{"formula": "La2Sc2Sb2P", "sg": "I4/mmm", "case": "(100) surface, 7.2 Å film", "xc": "r2SCAN", "surface energy σ [J/m2]": 0.83}
{"formula": "(001) Ta₃GeSi₅ surface", "sg": "C2, no. 5", "case": "13.2-Å-thick slab", "xc": "PBEsol", "surface energy σ [J/m2]": 2.62}
{"formula": "VHf3NbC5", "sg": "Imm2", "case": "(010) surface, 4.5 Å film", "xc": "r2SCAN", "surface energy σ [J/m2]": 1.79}
{"formula": "(11-20) wurtzite AlAs surface", "case": "10.0-Å-thick slab", "xc": "PET-OMAD-S (machine-learned potential)", "surface energy σ [J/m2]": 0.72}
{"formula": "(11-20) CoPd surface", "sg": "P-6m2, no. 187", "case": "6.6-Å-thick slab", "xc": "PET-OMat-S (machine-learned potential)", "surface energy σ [J/m2]": 1.73}
{"formula": "IrSbAs", "sg": "P21/c", "case": "(001) surface, 14.7 Å film", "xc": "r2SCAN", "surface energy σ [J/m2]": 1.26}
{"formula": "(101) Sc₃RhCo₂ surface", "sg": "P4/mmm, no. 123", "case": "11.8-Å-thick slab", "xc": "MACE-MPA-0 (machine-learned potential)", "surface energy σ [J/m2]": 1.93}
{"formula": "(110) LaAgZn₂ surface", "sg": "Fm-3m, no. 225", "case": "4.8-Å-thick slab", "xc": "TM", "remark": "doubtful: it includes the strain energy of another functional's geometry", "surface energy σ [J/m2]": 1.09}
{"formula": "(110) KTaO₃ surface", "sg": "C2/c, no. 15", "case": "7.8-Å-thick slab", "xc": "r2SCAN", "surface energy σ [J/m2]": 0.51}
{"formula": "(110) Li₂CaI₄ surface", "sg": "C2/m, no. 12", "case": "13.0-Å-thick slab", "xc": "SevenNet-0 (machine-learned potential)", "surface energy σ [J/m2]": 0.14}
{"formula": "(010) Mg₂Cd₃S₅ surface", "sg": "Imm2, no. 44", "case": "10.2-Å-thick slab", "xc": "LDA", "remark": "doubtful: it includes the strain energy of another functional's geometry", "surface energy σ [J/m2]": 0.72}
{"formula": "(110) RhNiCuZn surface", "sg": "F-43m, no. 216", "case": "10.2-Å-thick slab", "xc": "vdW-DF-cx", "remark": "doubtful: it includes the strain energy of another functional's geometry", "surface energy σ [J/m2]": 2.31}